{"compound": "N adatom on Mo(211)", "method": "r²SCAN+rVV10", "remark": "the slab's magnetism may be an artefact", "distance to the nearest Mo atom (at the easiest hop's saddle) [Å]": 1.92, "height above the clean surface's outermost atom (at the easiest hop's saddle) [Å]": 0.52, "Bader charge (at the easiest hop's saddle) [e]": -1.28, "magnitude of its Hirshfeld spin moment (at the easiest hop's saddle) [μB]": 0.00}